Computed values

SG4 run on SrRhNiBiSb [P4/nmm] finished: optical reflectivity at a wavelength of 589 nm = 40.12 %, n(589 nm) = 2.382, optical constant k at λ = 589 nm = 2.115, n(193 nm) = 1.454, optical constant k at λ = 193 nm = 2.026
DFT (PBEsol) run on Hf₈SiC₃ [No. 166] finished: optical reflectivity at a wavelength of 589 nm = 45.61 %, n(589 nm) = 2.644, optical constant k at λ = 589 nm = 2.483, n(193 nm) = 2.057, optical constant k at λ = 193 nm = 1.950
DFT (PBEsol) run on Cu₃AsS₄ [No. 25] (remark: doubtful: it relaxed to a cell whose proportions differ from the given one's by over 8%) finished: optical reflectivity at a wavelength of 589 nm = 28.21 %, n(589 nm) = 2.595, optical constant k at λ = 589 nm = 1.239, n(193 nm) = 2.207, optical constant k at λ = 193 nm = 1.818; vs measured: Cu3AsS4 (enargite, Pmn21): refractive index = 2.82 (least principal value)
hybrid DFT (HSE06) run on AgScS₂O₈ [No. 12] finished: optical reflectivity at a wavelength of 589 nm = 5.958 %, n(589 nm) = 1.646, optical constant k at λ = 589 nm = 0.000, n(193 nm) = 1.963, optical constant k at λ = 193 nm = 0.126